Calculated properties

cubic Cs2CdZnCl6 (No. 225); r2SCAN+rVV10; mass density: 4.13 g/cm3; energy above the convex hull of competing phases: 18 meV atom⁻¹; E_coh per atom: 3.09 eV/atom
monoclinic MgPt(CN)2 (No. 15); PBEsol; mass density: 5.39 g/cm3; electronic DOS g(E_F): 0.09 per eV per atom
EuAu2Si2 (I4/mmm); PBE; mass density: 10.24 g/cm3; energy above the convex hull of competing phases: -57 meV atom⁻¹; E_coh per atom: 4.00 eV/atom; electronic DOS g(E_F): 0.55 per eV per atom
tetragonal disilver fluoride (Ag2F) (No. 139); r2SCAN; mass density: 8.93 g/cm3; E_coh per atom: 3.01 eV/atom; electronic DOS g(E_F): 0.12 per eV per atom; vs experimental value: Ag2F (P-3m1): density = 8.57 g/cm³
tetragonal SrBiSe2F (No. 129); r2SCAN+rVV10; mass density: 6.32 g/cm3; energy above the convex hull of competing phases: 7 meV atom⁻¹; E_coh per atom: 4.13 eV/atom
orthorhombic CoNi2 (No. 62); r2SCAN; mass density: 9.22 g/cm3; energy above the convex hull of competing phases: 5 meV atom⁻¹; E_coh per atom: 4.68 eV/atom; electronic DOS g(E_F): 0.65 per eV per atom
rhombohedral KCd(NO2)3 (No. 146); r2SCAN; mass density: 3.20 g/cm3; energy above the convex hull of competing phases: 112 meV atom⁻¹; E_coh per atom: 3.73 eV/atom
tetragonal CuCo4S4 (No. 111); r2SCAN; mass density: 4.89 g/cm3; E_coh per atom: 4.19 eV/atom; electronic DOS g(E_F): 0.132 per eV per atom
tetragonal PaRuSbAs (No. 129); r2SCAN; mass density: 10.61 g/cm3; E_coh per atom: 5.26 eV/atom; electronic DOS g(E_F): 0.56 per eV per atom
monoclinic RbCrCl3 (No. 12); r2SCAN+U+rVV10; mass density: 3.13 g/cm3; energy above the convex hull of competing phases: -8 meV atom⁻¹
Mn5NbO12 (C2/m); r2SCAN; mass density: 5.29 g/cm3; energy above the convex hull of competing phases: 13 meV atom⁻¹; E_coh per atom: 5.32 eV/atom; electronic DOS g(E_F): 0.13 per eV per atom
cubic Ni3Al3Si4 (No. 229); r2SCAN; mass density: 4.61 g/cm3; E_coh per atom: 4.68 eV/atom; electronic DOS g(E_F): 0.15 per eV per atom
tetragonal Na2MgC4 (No. 134); r2SCAN; mass density: 1.47 g/cm3; energy above the convex hull of competing phases: 170 meV atom⁻¹; E_coh per atom: 4.73 eV/atom
monoclinic TaNbO4Cl2 (No. 11); r2SCAN+rVV10; mass density: 5.38 g/cm3; energy above the convex hull of competing phases: 20 meV atom⁻¹; E_coh per atom: 6.24 eV/atom
hexagonal ScV6Ge6 (No. 191); r2SCAN; mass density: 6.70 g/cm3; E_coh per atom: 4.72 eV/atom; electronic DOS g(E_F): 0.23 per eV per atom
monoclinic Ni4PtO6 (No. 10); r2SCAN+rVV10; mass density: 7.96 g/cm3; energy above the convex hull of competing phases: 177 meV atom⁻¹; E_coh per atom: 4.81 eV/atom
triclinic AlHfTaO6 (No. 2); PBE; mass density: 7.94 g/cm3; E_coh per atom: 7.12 eV/atom
tetragonal MnNi4In (No. 123); r2SCAN; mass density: 9.04 g/cm3; energy above the convex hull of competing phases: 114 meV atom⁻¹; E_coh per atom: 4.14 eV/atom; electronic DOS g(E_F): 0.90 per eV per atom
trigonal HfVBr6 (No. 162); r2SCAN+rVV10; mass density: 4.94 g/cm3; energy above the convex hull of competing phases: 4 meV atom⁻¹; E_coh per atom: 4.02 eV/atom
orthorhombic K2SnP2 (No. 72); PBE; mass density: 2.66 g/cm3; energy above the convex hull of competing phases: 30 meV atom⁻¹; E_coh per atom: 2.75 eV/atom
trigonal U3B2C (No. 156); r2SCAN; mass density: 15.06 g/cm3; energy above the convex hull of competing phases: 168 meV atom⁻¹; E_coh per atom: 6.32 eV/atom; electronic DOS g(E_F): 0.85 per eV per atom
orthorhombic Li7Rh5Cu2B4 (No. 65); r2SCAN; mass density: 5.70 g/cm3; E_coh per atom: 4.27 eV/atom; electronic DOS g(E_F): 0.216 per eV per atom
triclinic Mn5Ti3O12 (No. 1); r2SCAN+U; mass density: 4.71 g/cm3; energy above the convex hull of competing phases: 19 meV atom⁻¹
monoclinic ZrSnO3 (No. 12); PBE; mass density: 4.10 g/cm3; energy above the convex hull of competing phases: 76 meV atom⁻¹; E_coh per atom: 6.23 eV/atom